Simulation summary

Task: estimate the HSE06@PBE result for InGaAlN3 (P3m1) (-1.2% uniaxial strain along [0001]).
Answer: calculated direct band gap 2.029 eV

Q: What does DFT-PBE give for Co2Cu2Si (Ccc2)?
A: The V/N is 12.1 Å³/atom.